1. Y-doped rutile TiO2 with 2 Y replacing Ti and 2 interstitial H per 8 formula units, lowest arrangement found, stress-free, space group Ima2, the ideal rutile cell's axes a ≤ b, single domain at 0 K and fixed strain: GGA-PBEsol (remark: the same calculation in r2SCAN+rVV10 missed its lab check; undoped rutile TiO2 comes out much too soft) effective k value along c over ±1 MV/cm 62.5, induced polarisation along the c axis at 1 MV/cm 5.44 μC/cm², stored energy density at 1 MV/cm along the c axis 2.72 J/cm³